Simulation summary

a single Au adatom on Hf(0001); PBEsol; distance to the nearest Hf atom (at its lowest site) 2.72 Å; height above the clean surface's outermost atom (at its lowest site) 1.98 Å; magnitude of its Hirshfeld spin moment (at its lowest site) 0.00 μB; energy in the hcp hollow less that in the fcc hollow 0.133 eV